Computed values

Within LDA, hexagonal Zr9W4B (#194) is found to have an energy of formation of -0.10 eV/atom.
trigonal NaHo9Si6O26 (#143) was studied in r2SCAN, where its energy of formation equals -3.57 eV/atom.
Within r2SCAN, MgAgAs-type ScAuSn is found to have an energy of formation of -0.46 eV/atom.
orthorhombic Pr2CuS (#63) was studied in r2SCAN, where its energy of formation equals -1.21 eV/atom.
Within HSE06, Cu3POSe3 (Cm) is found to have an energy of formation of -0.48 eV/atom.
Within r²SCAN+rVV10, rhombohedral PbPr2I2 (#166) is found to have an energy of formation of -1.31 eV/atom.
monoclinic Tm2V3Ge4 (#14) was studied in r2SCAN, where its energy of formation equals -0.69 eV/atom.
monoclinic Cu2Te3 (#12) was studied in r²SCAN+rVV10, where its energy of formation equals 0.00 eV/atom.